First-principles data

According to r²SCAN+rVV10, Lu₂IrIn in Fm3̄m, No. 225 (remark: with most of the surface rearranged) has an average surface energy of the equilibrium crystal shape of 1.29 J/m2, a flatness of the Wulff polyhedron of 1, an elongation of the equilibrium crystal shape of 1, a particle sphericity from the Wulff construction of 0.98 and a nanoparticle formation energy (size 5 nm) of -0.479 eV atom⁻¹. At the r2SCAN level, WRh₇ in C2/m, No. 12 shows an average surface energy of the equilibrium crystal shape of 2.42 J/m2, an area fraction of the dominant facet family in the Wulff shape of 33 %, a flatness of the Wulff polyhedron of 1.03, an elongation of the equilibrium crystal shape of 1.01, a particle sphericity from the Wulff construction of 0.93 and a nanoparticle formation energy (size 5 nm) of 0.164 eV atom⁻¹. According to PBEsol, La₂Cu₂In in P4/mbm, No. 127 has an average surface energy of the equilibrium crystal shape of 1.021 J/m2, an area fraction of the dominant facet family in the Wulff shape of 40 %, a flatness of the Wulff polyhedron of 1.07, an elongation of the equilibrium crystal shape of 1, a particle sphericity from the Wulff construction of 0.95 and a nanoparticle formation energy (size 5 nm) of -0.132 eV atom⁻¹. At the r²SCAN+rVV10 level, SrPd2Zn2 in I4/mmm shows an average surface energy of the equilibrium crystal shape of 1.132 J/m2, an area fraction of the dominant facet family in the Wulff shape of 44 %, a flatness of the Wulff polyhedron of 1, an elongation of the equilibrium crystal shape of 1, a particle sphericity from the Wulff construction of 0.95 and a nanoparticle formation energy (size 5 nm) of -0.360 eV atom⁻¹. At the PBEsol level, Ta₅Ga₃ in I4/mcm, No. 140 shows an average surface energy of the equilibrium crystal shape of 2.56 J/m2, an area fraction of the dominant facet family in the Wulff shape of 32 %, a flatness of the Wulff polyhedron of 1.06, an elongation of the equilibrium crystal shape of 1, a particle sphericity from the Wulff construction of 0.98 and a nanoparticle formation energy (size 5 nm) of 0.021 eV atom⁻¹. According to PBEsol, Ca₂Ag₂Hg in C2/m, No. 12 has an average surface energy of the equilibrium crystal shape of 0.76 J/m2, an area fraction of the dominant facet family in the Wulff shape of 22 %, a flatness of the Wulff polyhedron of 1.08, an elongation of the equilibrium crystal shape of 1.03, a particle sphericity from the Wulff construction of 0.95 and a nanoparticle formation energy (size 5 nm) of -0.260 eV atom⁻¹. According to r2SCAN, CaB4O7 in Pmn21 has an average surface energy of the equilibrium crystal shape of 1.13 J/m2. According to r²SCAN+rVV10, Sc₄SbTe₃ in P6₃/mmc, No. 194 has an average surface energy of the equilibrium crystal shape of 0.906 J/m2, an area fraction of the dominant facet family in the Wulff shape of 42 %, a flatness of the Wulff polyhedron of 1, an elongation of the equilibrium crystal shape of 1.19, a particle sphericity from the Wulff construction of 0.94 and a nanoparticle formation energy (size 5 nm) of -1.144 eV atom⁻¹.